mBEEF predicts that GeAs2STe3 (R3m) has a calculated VBM–CBM gap of 0.0 eV.
optPBE-vdW gives HfTi2S6 (P-31m) a calculated VBM–CBM gap of 0.3 eV.
DFT (PBEsol) gives CsRbLi$_{2}$Hg$_{2}$Se$_{4}$ (Cmm2) a calculated VBM–CBM gap of 1.9 eV.
GW (G0W0 from PBE) gives AlP (P4$_{2}$/mnm) (under biaxial strain of -3% in the (100) plane) a calculated VBM–CBM gap of 2.5 eV. In the lab, unstrained AlP (phase not stated) shows a band gap of 2.5 eV (indirect, at low temperature).
hybrid DFT (HSE06) gives YZrPtPd (F$\bar{4}$3m) a calculated VBM–CBM gap of 0.0 eV.
DD-RSH-CAM predicts that MgHg$_{2}$Zn$_{2}$Se$_{5}$ (Imm2) has a calculated VBM–CBM gap of 1.4 eV.
DFT (r2SCAN) gives SnGeO$_{4}$ (I$\bar{4}$m2) ((001) biaxial strain, ε$_{∥}$ = -2.4%, ε$_{⊥}$ = 0) a calculated VBM–CBM gap of 2.4 eV.
HSE12 gives YHBrI (R3m) a calculated VBM–CBM gap of 4.3 eV.
DFT (LDA) gives SnSTe (P6$_{3}$mc) (+2% axial strain along [1$\bar{1}$00] at fixed cross-section) a calculated VBM–CBM gap of 0.0 eV.
WC gives Ba$_{2}$Li$_{3}$Ge (R$\bar{3}$m) (keeping the Ba$_{2}$Mg$_{3}$Ge lattice) a calculated VBM–CBM gap of 0.0 eV.
DD-RSH-CAM predicts that Na$_{4}$AgI$_{5}$ (Immm) has a calculated VBM–CBM gap of 4.8 eV.
DFT (PBEsol) gives GaAl$_{3}$P$_{2}$Sb$_{2}$ (R3m) (applied [11$\bar{2}$0]–[1$\bar{1}$00] shear of +2.4%) a calculated VBM–CBM gap of 0.0 eV.
HSEsol predicts that Al7P5Sb2 (R3m) has a calculated VBM–CBM gap of 0.7 eV.
HISS gives TaRh$_{2}$B$_{4}$ (Immm) (uniaxial [001] strain of +1.5%) a calculated VBM–CBM gap of 0.0 eV.
DFT (PBEsol) predicts that MoWSi4 (Cmmm) has a calculated VBM–CBM gap of 0.0 eV.
hybrid DFT (HSE06) predicts that Tl$_{2}$SiSe$_{3}$ (P$\bar{1}$) (under biaxial strain of -0.8% in the (001) plane) has a calculated VBM–CBM gap of 2.3 eV. Experiment gives unstrained Tl2SiSe3 (phase not stated) a band gap of 2.1 eV.
DD-r2SCANH gives Y$_{2}$ScGaN$_{4}$ (Pmmm) (keeping the Y$_{2}$ScInN$_{4}$ lattice) a calculated VBM–CBM gap of 1.4 eV.
evGW@r2SCAN predicts that MgZnC$_{4}$N$_{4}$S$_{4}$ (I$\bar{4}$) has a calculated VBM–CBM gap of 7.6 eV.
B1WC predicts that HfSnO$_{4}$ (Cmmm) (1/1 superlattice) has a calculated VBM–CBM gap of 3.8 eV.
hybrid DFT (HSE06) predicts that Al7P5As2 (R3m) has a calculated VBM–CBM gap of 1.9 eV.
v2-sregTM predicts that RuIn$_{3}$ (P4$_{2}$/mnm) (applied [001]–[110] shear of +2.4%) has a calculated VBM–CBM gap of 0.2 eV.
HISS gives TaNb3Mo3Al (R3) a calculated VBM–CBM gap of 0.0 eV.
hybrid DFT (HSE06) predicts that Pb2ZrTaO6 (R3m) (remark: doubtful: a missing or small moment may come from starting with too little spin, or none) has a calculated VBM–CBM gap of 0.0 eV.
DFT (r2SCAN) predicts that AgNO3 (R-3c) has a calculated VBM–CBM gap of 2.1 eV.
r2SCAN0 predicts that BaMg$_{2}$N$_{2}$ (P$\bar{3}$m1) (at a pressure of 3 GPa) has a calculated VBM–CBM gap of 2.8 eV.
HISS gives 2H delafossite AgAlO$_{2}$ (+3% axial strain along [0001] at fixed cross-section) a calculated VBM–CBM gap of 3.3 eV. When unstrained AgAlO2 (β, cristobalite type) is measured, the band gap is 2.95 eV.
DFT (PBEsol) predicts that Hg$_{3}$Pb$_{2}$Se$_{5}$ (R3m) has a calculated VBM–CBM gap of 0.0 eV.
r2SCAN+D3(BJ) gives Ag$_{2}$GaBSe$_{2}$S$_{2}$ (C2) a calculated VBM–CBM gap of 1.8 eV.
SOGGA gives MgCd$_{2}$Zn$_{4}$O$_{7}$ (R3m) (remark: doubtful: the gap is so narrow that the bands may be crossed or inverted) a calculated VBM–CBM gap of 0.1 eV.
HSEsol predicts that TiW5Sb2 (P-4m2) has a calculated VBM–CBM gap of 0.0 eV.
hybrid DFT (HSE06) gives Ag$_{9}$Cu (P4/mmm) a calculated VBM–CBM gap of 0.0 eV.
hybrid DFT (HSE06) gives Y$_{3}$Sc$_{2}$GaN$_{6}$ (P3m1) a calculated VBM–CBM gap of 1.2 eV.